First-principles data

bare (111)B face of InAs reconstructed with 2×2 periodicity, reaction Zn(C2H5)2(g) → ZnC2H5* + C2H5* (dissociative adsorption) at two atoms of one trimer (bare As and bare As), 1.92 nm² surface cell | transition-state theory on rev-vdW-DF2//r2SCAN+rVV10 (remark: r2SCAN+rVV10 missed its lab check on barriers) | log10 of the rate of crossing the barrier in s⁻¹ (from the gas at 1 Torr, per free site, 400 °C) -2.1 | log10 of the rate of crossing the barrier in s⁻¹ (from the gas at 1 Torr, per free site, 550 °C) -1.6 | log10 of the rate of crossing the barrier in s⁻¹ (from the gas at 1 Torr, per free site, 700 °C) -1.2 | log10 of the rate constant of crossing the barrier in s⁻¹ (from the adsorbed state, 400 °C) 6.7 | log10 of the rate constant of crossing the barrier in s⁻¹ (from the adsorbed state, 550 °C) 7.7 | log10 of the rate constant of crossing the barrier in s⁻¹ (from the adsorbed state, 700 °C) 8.5
alpha-cristobalite SiO2 (101) surface, single silanol coverage 4.9 /nm², reaction O-Co(C5H5)* + NH3 → O-Co(NH2)* + CpH (co-reactant's ligand exchange; following O-H* + CoCp2 → O-Co(C5H5)* + CpH; the grafted Co is bonded to one O and one OH of the surface), 1.63 nm² surface cell | transition-state theory on ωB97M-V//r2SCAN+rVV10 (remark: r2SCAN+rVV10 missed its lab check on barriers; a spin crossing wasn't calculated; its electronic state is in doubt; the products lie above the transition state; the reference surface isn't in its lowest form) | log10 of the rate of crossing the barrier in s⁻¹ (from the gas at 1 Torr, per free site, 300 °C) -6.6 | log10 of the rate of crossing the barrier in s⁻¹ (from the gas at 1 Torr, per free site, 400 °C) -5.6
a-Si3N4 (NH2 areal density = 4.3 nm⁻², NH areal density = 4.3 nm⁻²), etch step (*N)3Si(NH2) + HF(g) → (*N)3SiF + NH3(g) (HF replacing NH2, with a neighbouring group of the surface as the proton's relay), scission of the 1.72 Å bond at the Si with starting Si-N bonds of 1.72, 1.75, 1.77 and 1.77 Å, in-plane cell area 1.16 nm² | transition-state theory on HSE06-D3(BJ)//r2SCAN+rVV10 with a ωB97M-V cluster correction (remark: r2SCAN+rVV10 missed its lab check on barriers; its edge-sharing tetrahedra may be unusually reactive; one patch of a glass that a learned potential made; one site of one small amorphous model; the surface is metastable, as it has a lower form; this method's largest rise lies between other states) | log10 of the rate of crossing the barrier in s⁻¹ (from the gas at 1 Torr, per free site, 250 °C) -2.9 | log10 of the rate of crossing the barrier in s⁻¹ (from the gas at 1 Torr, per free site, 600 °C) -1.1 | log10 of the rate constant of crossing the barrier in s⁻¹ (from the adsorbed state, 25 °C) -10.0 | log10 of the rate constant of crossing the barrier in s⁻¹ (from the adsorbed state, 250 °C) -0.6 | log10 of the rate constant of crossing the barrier in s⁻¹ (from the adsorbed state, 600 °C) 4.4
(2×1) Si0.5Ge0.5(100) with one hydrogen atom chemisorbed on each atom of the surface dimers, etch step (*Ge)(*Si)(*SiH)Ge(OH) + H2O(g) → (*Si)(*SiH)Ge(OH)2 + *GeH (H2O breaking the Ge-Ge back bond), at the Ge initially bonded to O (1.81 Å), Si (2.40 Å), Si (2.47 Å) and Ge (2.45 Å), breaking its 2.45 Å bond, 1.22 nm² cell | transition-state theory on RPBE//r2SCAN+rVV10 (remark: r2SCAN+rVV10 missed its lab check on barriers; one random arrangement of the alloy) | log10 of the rate of crossing the barrier in s⁻¹ (from the gas at 1 Torr, per free site, 25 °C) -26.8 | log10 of the rate of crossing the barrier in s⁻¹ (from the gas at 1 Torr, per free site, 250 °C) -14.6 | log10 of the rate of crossing the barrier in s⁻¹ (from the gas at 1 Torr, per free site, 600 °C) -8.0
TiN(111) capped by a complete NH layer occupying the next N layer's sites, reaction N-H* + SiH2Cl2 → N-SiH2Cl* + HCl (first ligand exchange), 0.93 nm² surface cell | transition-state theory on RPBE//r2SCAN+rVV10 (remark: r2SCAN+rVV10 missed its lab check on barriers; this method's largest rise lies between other states) | log10 of the rate of crossing the barrier in s⁻¹ (from the gas at 1 Torr, per free site, 100 °C) -13.6 | log10 of the rate of crossing the barrier in s⁻¹ (from the gas at 1 Torr, per free site, 200 °C) -10.5 | log10 of the rate of crossing the barrier in s⁻¹ (from the gas at 1 Torr, per free site, 300 °C) -8.4 | log10 of the rate of crossing the barrier in s⁻¹ (from the gas at 1 Torr, per free site, 400 °C) -7.0
hydroxylated α-Al2O3(0001) with 5.1 terminal and 5.1 bridging OH per nm², reaction O-H* + ZrCl4 → O-ZrCl3* + HCl (first ligand exchange), 1.37 nm² supercell | transition-state theory on rev-vdW-DF2//r2SCAN+rVV10 (remark: r2SCAN+rVV10 missed its lab check on barriers; the products lie above the transition state) | log10 of the rate of crossing the barrier in s⁻¹ (from the gas at 1 Torr, per free site, 400 °C) 3.0
H/Ge(111), reaction Ga(CH3)3(g) + H* → Ga(CH3)2* + CH4(g) (exchange with a surface group; the two bonds swap partners) at a surface Ge atom, 1.25 nm² surface cell | transition-state theory on ωB97M-V//r2SCAN+rVV10 with a CCSD(T) cluster correction (remark: not checked against measurements) | log10 of the rate of crossing the barrier in s⁻¹ (from the gas at 1 Torr, per free site, 300 °C) -7.1 | log10 of the rate of crossing the barrier in s⁻¹ (from the gas at 1 Torr, per free site, 400 °C) -6.0 | log10 of the rate of crossing the barrier in s⁻¹ (from the gas at 1 Torr, per free site, 500 °C) -5.1 | log10 of the rate constant of crossing the barrier in s⁻¹ (from the adsorbed state, 300 °C) 1.5 | log10 of the rate constant of crossing the barrier in s⁻¹ (from the adsorbed state, 400 °C) 3.0 | log10 of the rate constant of crossing the barrier in s⁻¹ (from the adsorbed state, 500 °C) 4.2
otherwise H-covered 4H-SiC(11-20), reaction H(g) + CH3* → CH4(g) (abstraction by a radical) at a surface Si atom, a neighbouring C bears H, 1.07 nm² cell | transition-state theory on r2SCAN+rVV10 (remark: this method missed its lab check on barriers) | log10 of the rate of crossing the barrier in s⁻¹ (from the gas at 1 Torr, per free site, 1100 °C) 2.4 | log10 of the rate of crossing the barrier in s⁻¹ (from the gas at 1 Torr, per free site, 1350 °C) 2.9 | log10 of the rate of crossing the barrier in s⁻¹ (from the gas at 1 Torr, per free site, 1600 °C) 3.2
GaAs(110) surface without adsorbates, reaction SbH3(g) → SbH2* + H* (dissociative adsorption; SbH2 goes to the Ga atom and H to the As atom) at two bonded surface atoms (bare Ga and bare As), 1.35 nm² surface cell | transition-state theory on rev-vdW-DF2//r2SCAN+rVV10 (remark: r2SCAN+rVV10 missed its lab check on barriers) | log10 of the rate of crossing the barrier in s⁻¹ (from the gas at 1 Torr, per free site, 400 °C) -0.5 | log10 of the rate of crossing the barrier in s⁻¹ (from the gas at 1 Torr, per free site, 550 °C) 0.1 | log10 of the rate of crossing the barrier in s⁻¹ (from the gas at 1 Torr, per free site, 700 °C) 0.6 | log10 of the rate constant of crossing the barrier in s⁻¹ (from the adsorbed state, 400 °C) 6.7 | log10 of the rate constant of crossing the barrier in s⁻¹ (from the adsorbed state, 550 °C) 7.8 | log10 of the rate constant of crossing the barrier in s⁻¹ (from the adsorbed state, 700 °C) 8.6
clean (111) surface of Al, reaction SiCl4 → SiCl3* + Cl* (dissociative adsorption), 1.10 nm² surface cell | transition-state theory on RPBE//r2SCAN+rVV10 (remark: r2SCAN+rVV10 missed its lab check on barriers) | log10 of the rate of crossing the barrier in s⁻¹ (from the gas at 1 Torr, per free site, 100 °C) -15.2 | log10 of the rate of crossing the barrier in s⁻¹ (from the gas at 1 Torr, per free site, 200 °C) -11.5 | log10 of the rate of crossing the barrier in s⁻¹ (from the gas at 1 Torr, per free site, 300 °C) -9.1 | log10 of the rate of crossing the barrier in s⁻¹ (from the gas at 1 Torr, per free site, 400 °C) -7.4
bare Ge(001)-2×1 surface, reaction SbH3(g) → SbH2* + H* (dissociative adsorption; SbH2 goes to the Ge atom and H to the Sn atom) at neighbouring atoms of two dimers in one row (bare Ge and bare Sn), 2.56 nm² surface cell | transition-state theory on RPBE//r2SCAN+rVV10 (remark: r2SCAN+rVV10 missed its lab check on barriers; a barrierless path may exist) | log10 of the rate of crossing the barrier in s⁻¹ (from the gas at 1 Torr, per free site, 300 °C) -1.2 | log10 of the rate of crossing the barrier in s⁻¹ (from the gas at 1 Torr, per free site, 400 °C) -0.7 | log10 of the rate of crossing the barrier in s⁻¹ (from the gas at 1 Torr, per free site, 500 °C) -0.3
(110) surface of GaP, otherwise clean, reaction PH3(g) + CH3* → PH2* + CH4(g) (exchange with a surface group; the molecule's H atom bonds to the surface group's C atom, and the rest of the molecule stays on the surface) at a surface Ga atom, a neighbouring P is H-terminated, 1.25 nm² supercell | transition-state theory on rev-vdW-DF2//r2SCAN+rVV10 (remark: not checked against measurements) | log10 of the rate of crossing the barrier in s⁻¹ (from the gas at 1 Torr, per free site, 400 °C) -0.9 | log10 of the rate of crossing the barrier in s⁻¹ (from the gas at 1 Torr, per free site, 550 °C) -0.4 | log10 of the rate of crossing the barrier in s⁻¹ (from the gas at 1 Torr, per free site, 700 °C) -0.1 | log10 of the rate constant of crossing the barrier in s⁻¹ (from the adsorbed state, 400 °C) 4.1 | log10 of the rate constant of crossing the barrier in s⁻¹ (from the adsorbed state, 550 °C) 5.5 | log10 of the rate constant of crossing the barrier in s⁻¹ (from the adsorbed state, 700 °C) 6.5
Si(100)-(2×1), with one I on each dimer atom, etch step (*Si)2(*SiI)SiI + H2O(g) → (*Si)2(*SiI)Si(OH) + HI(g) (H2O replacing I), 1.18 nm² cell | transition-state theory on HSE06-D3(BJ)//r2SCAN+rVV10 (remark: r2SCAN+rVV10 missed its lab check on barriers; a higher saddle may lie on the way; includes the strain of a crowded layer) | log10 of the rate of crossing the barrier in s⁻¹ (from the gas at 1 Torr, per free site, 25 °C) -13.8 | log10 of the rate of crossing the barrier in s⁻¹ (from the gas at 1 Torr, per free site, 250 °C) -7.3 | log10 of the rate of crossing the barrier in s⁻¹ (from the gas at 1 Torr, per free site, 600 °C) -3.8 | log10 of the rate constant of crossing the barrier in s⁻¹ (from the adsorbed state, 25 °C) -8.2 | log10 of the rate constant of crossing the barrier in s⁻¹ (from the adsorbed state, 250 °C) -0.9
a-HfOF2, ligand transfer F* + HCl → Cl* + HF, which hands Cl to a top Hf atom (originally bonded to 6 F), 1.39 nm² surface cell | transition-state theory on ωB97M-V//r2SCAN+rVV10 (remark: r2SCAN+rVV10 missed its lab check on barriers; one site of one small amorphous model; the barrier may be largely the molecule's release from another site; the products lie above the transition state) | log10 of the rate of crossing the barrier in s⁻¹ (from the gas at 1 Torr, per free site, 150 °C) -0.2 | log10 of the rate of crossing the barrier in s⁻¹ (from the gas at 1 Torr, per free site, 250 °C) 0.3 | log10 of the rate of crossing the barrier in s⁻¹ (from the gas at 1 Torr, per free site, 350 °C) 0.7 | log10 of the rate constant of crossing the barrier in s⁻¹ (from the adsorbed state, 150 °C) 4.5 | log10 of the rate constant of crossing the barrier in s⁻¹ (from the adsorbed state, 250 °C) 6.1 | log10 of the rate constant of crossing the barrier in s⁻¹ (from the adsorbed state, 350 °C) 7.1
clean NiO(100) surface, etch step CF3I(g) → CF3 (near the surface, with no covalent bond to it) + I (on 2 Ni) (CF3I breaking its C-I bond), 1.38 nm² surface cell | transition-state theory on rev-vdW-DF2//r2SCAN+rVV10 (remark: not checked against measurements; a structure isn't fully relaxed; its electronic state is in doubt; no Hubbard U) | log10 of the rate of crossing the barrier in s⁻¹ (from the gas at 1 Torr, per free site, 25 °C) -2.9 | log10 of the rate of crossing the barrier in s⁻¹ (from the gas at 1 Torr, per free site, 250 °C) -0.8 | log10 of the rate of crossing the barrier in s⁻¹ (from the gas at 1 Torr, per free site, 600 °C) 0.5 | log10 of the rate constant of crossing the barrier in s⁻¹ (from the adsorbed state, 25 °C) 0.6 | log10 of the rate constant of crossing the barrier in s⁻¹ (from the adsorbed state, 250 °C) 6.1 | log10 of the rate constant of crossing the barrier in s⁻¹ (from the adsorbed state, 600 °C) 9.0
GaSb (110) surface, otherwise clean, reaction H2(g) + Cl* → H* + HCl(g) (exchange with a surface group; the molecule's H atom bonds to the surface group's Cl atom, and the rest of the molecule stays on the surface) at a surface Ga atom, with an H-terminated Sb neighbour, 1.58 nm² supercell | transition-state theory on rev-vdW-DF2//r2SCAN+rVV10 (remark: not checked against measurements; the products lie above the transition state) | log10 of the rate of crossing the barrier in s⁻¹ (from the gas at 1 Torr, per free site, 400 °C) -3.2 | log10 of the rate of crossing the barrier in s⁻¹ (from the gas at 1 Torr, per free site, 550 °C) -2.0 | log10 of the rate of crossing the barrier in s⁻¹ (from the gas at 1 Torr, per free site, 700 °C) -1.2
bare amorphous HfO2, etch step *HfF + HF(g) → *HfF-F + H (on 1 O), where F is shared with Hf (HF splitting its H-F bond; once the site has reacted with 1 HF), 1.19 nm² cell | transition-state theory on rev-vdW-DF2//r2SCAN+rVV10 (remark: not checked against measurements; one patch of a glass that a learned potential made) | log10 of the rate of crossing the barrier in s⁻¹ (from the gas at 1 Torr, per free site, 25 °C) 4.4 | log10 of the rate of crossing the barrier in s⁻¹ (from the gas at 1 Torr, per free site, 250 °C) 3.5 | log10 of the rate of crossing the barrier in s⁻¹ (from the gas at 1 Torr, per free site, 600 °C) 3.2 | log10 of the rate constant of crossing the barrier in s⁻¹ (from the adsorbed state, 25 °C) 6.6 | log10 of the rate constant of crossing the barrier in s⁻¹ (from the adsorbed state, 250 °C) 8.9 | log10 of the rate constant of crossing the barrier in s⁻¹ (from the adsorbed state, 600 °C) 10.1
bare InP (001) slab with a mixed-dimer 2×4 reconstruction, reaction CCl4(g) → CCl3* + Cl* (dissociative adsorption; CCl3 goes to the P atom and Cl to the In atom) at the two atoms of one dimer (bare In and bare P), 2.77 nm² surface cell | transition-state theory on rev-vdW-DF2//r2SCAN+rVV10 (remark: r2SCAN+rVV10 missed its lab check on barriers) | log10 of the rate of crossing the barrier in s⁻¹ (from the gas at 1 Torr, per free site, 400 °C) 2.5 | log10 of the rate of crossing the barrier in s⁻¹ (from the gas at 1 Torr, per free site, 550 °C) 2.6 | log10 of the rate of crossing the barrier in s⁻¹ (from the gas at 1 Torr, per free site, 700 °C) 2.7 | log10 of the rate constant of crossing the barrier in s⁻¹ (from the adsorbed state, 400 °C) 10.7 | log10 of the rate constant of crossing the barrier in s⁻¹ (from the adsorbed state, 550 °C) 11.1 | log10 of the rate constant of crossing the barrier in s⁻¹ (from the adsorbed state, 700 °C) 11.4
(100) facet of HfF4, ligand transfer F* + SiCl4 → Cl* + SiFCl3, which hands Cl to a top Hf atom (originally bonded to 6 F; already with 1 Cl in place of as many F), 1.52 nm² surface cell | transition-state theory on r2SCAN+rVV10 (remark: this method missed its lab check on barriers) | log10 of the rate of crossing the barrier in s⁻¹ (from the gas at 1 Torr, per free site, 150 °C) -3.9 | log10 of the rate of crossing the barrier in s⁻¹ (from the gas at 1 Torr, per free site, 250 °C) -3.1 | log10 of the rate of crossing the barrier in s⁻¹ (from the gas at 1 Torr, per free site, 350 °C) -2.6 | log10 of the rate constant of crossing the barrier in s⁻¹ (from the adsorbed state, 150 °C) 1.3 | log10 of the rate constant of crossing the barrier in s⁻¹ (from the adsorbed state, 250 °C) 3.2 | log10 of the rate constant of crossing the barrier in s⁻¹ (from the adsorbed state, 350 °C) 4.6
α-AlF3(11-20) slab, ligand transfer F* + B(CH3)3 → CH3* + BF(CH3)2, which hands CH3 to a top Al atom (originally bonded to 5 F), 1.39 nm² surface cell | transition-state theory on ωB97M-V//r2SCAN+rVV10 (remark: r2SCAN+rVV10 missed its lab check on barriers; the products lie above the transition state) | log10 of the rate of crossing the barrier in s⁻¹ (from the gas at 1 Torr, per free site, 150 °C) 2.1 | log10 of the rate of crossing the barrier in s⁻¹ (from the gas at 1 Torr, per free site, 250 °C) 1.7 | log10 of the rate of crossing the barrier in s⁻¹ (from the gas at 1 Torr, per free site, 350 °C) 1.4 | log10 of the rate constant of crossing the barrier in s⁻¹ (from the adsorbed state, 150 °C) 9.3 | log10 of the rate constant of crossing the barrier in s⁻¹ (from the adsorbed state, 250 °C) 10.2 | log10 of the rate constant of crossing the barrier in s⁻¹ (from the adsorbed state, 350 °C) 10.9
otherwise hydrogen-passivated GaN(0001) with an in-plane strain of +3.0%, reaction NH3(g) + CH3* → NH2* + CH4(g) (exchange with a surface group; the molecule's H atom bonds to the surface group's C atom, and the rest of the molecule stays on the surface) at a surface Ga atom, 75% H coverage of the top-layer atoms, H bonded to a neighbouring Ga, lateral cell area 1.11 nm² | transition-state theory on r2SCAN+rVV10 (remark: not checked against measurements) | log10 of the rate of crossing the barrier in s⁻¹ (from the gas at 1 Torr, per free site, 700 °C) 4.3 | log10 of the rate of crossing the barrier in s⁻¹ (from the gas at 1 Torr, per free site, 900 °C) 4.0 | log10 of the rate of crossing the barrier in s⁻¹ (from the gas at 1 Torr, per free site, 1100 °C) 3.8 | log10 of the rate constant of crossing the barrier in s⁻¹ (from the adsorbed state, 700 °C) 5.9 | log10 of the rate constant of crossing the barrier in s⁻¹ (from the adsorbed state, 900 °C) 7.1 | log10 of the rate constant of crossing the barrier in s⁻¹ (from the adsorbed state, 1100 °C) 8.0